Calculated properties

| Formula | Space group | Case | Theory | Remark | Result | experimental value |
|---|---|---|---|---|---|---|
| PtSSe | P-3m1 | Cl substituting for S, 1 in 8 | MACE-MPA-0 (machine-learned potential) | doubtful: it includes the strain energy of another functional's geometry | substitution energy 0.0 eV | - |
| zinc-blende SiC(110) slab | - | 6.2 Å film, hydrogen-capped | PBE+D3(BJ) | - | ionization potential 5.2 eV | - |
| SnS2(110) slab | I-42d, tetragonal | 10.8 Å film | PBE0@PBE | - | electron affinity 4.5 eV | SnS2 (P-3m1): electron affinity = 4.16 eV (single crystal, 300 K, slight surface contamination, possible band bending, XPS and IPES) |
| SbAsP2 | P1, triclinic | two-dimensional (2D) nanosheet, 1 layer | LDA | - | calculated smallest direct gap 0.558 eV | - |
| Cs4I3Br | Im-3m | - | PBE | - | mean electronic relative permittivity 3.123; long-wavelength refractive index (mean over directions) 1.767; birefringence (extraordinary less ordinary index) 0.000 | - |
| SnGeTe2 | P4/mmm | (110) surface, 6.1 Å film | PBEsol | - | electron affinity 3.6 eV | - |
| CsCl | Pm-3m, cubic | - | PBE+D3(BJ) | - | bulk modulus 17 GPa | bulk modulus = 17.3 GPa (CsCl structure, 300 K) |
| Mg2ZnO3(010) slab | Immm, orthorhombic | 6.4 Å film | SevenNet-0 (machine-learned potential) | - | surface energy 0.8 J/m² | - |
| PbGe3O8 | Immm, orthorhombic | - | PBEsol | - | calculated widest gap near the Fermi level 0.408 eV; calculated gap between filled and empty levels 0.408 eV | - |
| KCl | - | (001)-oriented film, about 12 Å thick, with Na for the outermost K | HSE06 | - | ionization potential 7.7 eV | - |
| CoAg(10-10) slab | R-3m, rhombohedral | 3.9 Å film | PBE | - | net moment 1.0 μB per atom | - |
| MgZnSc4O8 | F-43m, cubic | - | PBEsol | - | energy of formation -3.2 eV per atom | - |
| Sb6SeTe8 | Cm, monoclinic | - | PBE+D3(BJ) | - | bulk modulus 39 GPa | - |
| WO2 | P63/mmc, hexagonal | two-dimensional (2D) nanosheet, 2 layers | PBE0@PBE | - | calculated band gap 2.6 eV | - |
| HfNbCN | R3m, rhombohedral | neutral point defect V_Hf, 28-atom cell, from the pure elements | r²SCAN | - | defect formation energy 3.8 eV | - |
| In4AlP3As2 | Cm, monoclinic | neutral point defect In_As (site 2 of 2), 30-atom cell | PBEsol | - | mean outward shift of the defect site's first shell of neighbours 0.108 Å; largest shift of a host atom 0.237 Å | - |